| Formula | System | Theory | Remark | Result |
|---|---|---|---|---|
| amorphous InGaZnO4 of low density (5.53 g/cm³) | O atom (bonded to 3 In; 3.35 Å from the defect) at interstitial H (charge -1; as H on metal; nearest metals Zn at 1.6 Å, In at 2.0 Å, Zn at 3.2 Å, Zn at 3.3 Å and In at 3.7 Å) | r2SCAN | such values missed their lab check; a learned potential made the glass; usually not the lowest form at this charge | ¹⁷O NMR quadrupolar coupling parameter C_Q 3.42 MHz; η_Q 0.33 |
| amorphous form of In2O3 | O atom (bonded to 3 In at 2.10 to 2.26 Å), defect-free, quenched sample 2 | LAK on r2SCAN geometries | such values missed their lab check; a learned potential made the glass | ¹⁷O NMR quadrupolar coupling parameter C_Q 5.09 MHz |
| amorphous form of Ga2O3 | O atom (bonded to 3 Ga at 1.84 to 1.90 Å), defect-free, quenched sample 3 | LAK on r2SCAN geometries | such values missed their lab check; a learned potential made the glass | ¹⁷O NMR quadrupolar coupling parameter C_Q 4.93 MHz |
| amorphous In-Ga-O with In:Ga = 1:1 | O atom (bonded to 4 In; 2.68 Å from the defect) at an O vacancy holding two H (charge 0; as two H on metals; the missing O was bonded to 1 In and 2 Ga; nearest metals Ga at 1.8 Å, In at 2.1 Å, Ga at 2.9 Å, Ga at 3.0 Å and Ga at 3.3 Å) | HSE06 on r2SCAN geometries | such values missed their lab check; a learned potential made the glass; includes a lasting rearrangement of the glass | ¹⁷O NMR quadrupolar coupling parameter C_Q -2.11 MHz |
| amorphous oxide with a metal composition of In:Ga:Zn = 1:1:4 | O atom (bonded to 2 In and 1 Ga; 3.28 Å from the defect) at an O vacancy (charge +2; the missing O was bonded to 2 In and 2 Zn; nearest metals Zn at 2.4 Å, In at 2.4 Å, In at 2.4 Å, Zn at 2.9 Å and Zn at 3.4 Å) | LAK on r2SCAN geometries | such values missed their lab check; a learned potential made the glass | ¹⁷O NMR quadrupolar coupling parameter C_Q 4.29 MHz |
| amorphous oxide with a metal composition of In:Ga:Zn = 4:2:3 | O atom (bonded to 1 In, 1 Ga and 1 Zn at 1.79 to 2.05 Å), defect-free, quenched sample 2 | r2SCAN with semicore states | such values missed their lab check; a learned potential made the glass; the sign means little, as η is near 1 | ¹⁷O NMR quadrupolar coupling parameter C_Q -3.54 MHz |
| amorphous In-Zn oxide (In:Zn = 1:2) | O atom (bonded to 2 In and 2 Zn at 1.96 to 2.24 Å), defect-free, quenched sample 1 | HSE06 on r2SCAN geometries | such values missed their lab check; a learned potential made the glass | ¹⁷O NMR quadrupolar coupling parameter C_Q 3.47 MHz |
| amorphous In-Zn-O with In:Zn = 2:1 | O atom (bonded to 3 In; 3.87 Å from the defect) at an O vacancy (charge +2; the missing O was bonded to 1 In and 3 Zn; nearest metals Zn at 2.0 Å, Zn at 2.0 Å, Zn at 2.3 Å, In at 2.7 Å and In at 3.3 Å) | r2SCAN | such values missed their lab check; a learned potential made the glass | ¹⁷O NMR quadrupolar coupling parameter C_Q 3.69 MHz; η_Q 0.67 |
| amorphous In-Zn-O with In:Zn = 5:1 | O atom (bonded to 3 In and 1 Zn; to 2 In and 2 Zn without the defect; 2.86 Å from the defect) at an O vacancy holding one H (charge +1; as H on metal; the missing O was bonded to 4 In and 1 Zn; nearest metals Zn at 1.9 Å, In at 2.4 Å, In at 2.6 Å, In at 2.8 Å and In at 2.8 Å) | r2SCAN | such values missed their lab check; a learned potential made the glass | ¹⁷O NMR quadrupolar coupling parameter C_Q -2.34 MHz; η_Q 0.37 |
| amorphous In-Zn-O with In:Zn = 1:1 | O atom (bonded to 1 In and 4 Zn; 2.67 Å from the defect) at interstitial H (charge -1; as a hydroxyl; nearest metals Zn at 2.5 Å, Zn at 2.5 Å, Zn at 2.6 Å, In at 2.6 Å and In at 2.6 Å) | LAK on r2SCAN geometries | such values missed their lab check; a learned potential made the glass; metals trap two of the electrons, and in HSE06 such forms are almost never as stable as charge +1 | ¹⁷O NMR quadrupolar coupling parameter C_Q 3.18 MHz |
| amorphous oxide with a metal composition of In:Ga:Zn = 1:1:2 | O atom (bonded to 2 Ga and 1 Zn at 1.82 to 1.99 Å), defect-free, quenched sample 2 | LAK on r2SCAN geometries | such values missed their lab check; a learned potential made the glass | ¹⁷O NMR quadrupolar coupling parameter C_Q 5.15 MHz |
| amorphous In-Ga-Zn oxide (In:Ga:Zn = 5:1:6) | O atom (bonded to 4 Zn at 1.98 to 2.12 Å), defect-free, quenched sample 3 | HSE06 on r2SCAN geometries | such values missed their lab check; a learned potential made the glass | ¹⁷O NMR quadrupolar coupling parameter C_Q 3.78 MHz |